Formula	Symmetry	System	Theory	Result
(10-10)-oriented ScNi3Ga2 surface	P63/mmc, #194	10.5 Å film	DFT (PBEsol)	electronic DOS in a window of about ±0.2 eV centered on the Fermi energy 0.632 states/eV per atom
Hf2SnS4Se2	P-3m1, #164	Te_Se center, 1 in 8	MN15-L	computed largest gap near E_F 0.505 eV; computed highest occupied to lowest unoccupied eigenvalue gap 0.505 eV
Mg4Pd2Ag3	P-3m1	(10-10) surface, 7.8 Å film	HSE06 hybrid DFT	electron work function 3.94 eV
(11-20)-oriented NiCu3Al3 surface	R3m, #160	6.7 Å film	r2SCAN meta-GGA	electronic DOS in a window of about ±0.2 eV centered on the Fermi energy 0.434 states/eV per atom